Calculated properties

- Al5Co2Ta in I4/mmm: HISS density of states within about 0.2 eV of the Fermi level 0.102 states/eV per atom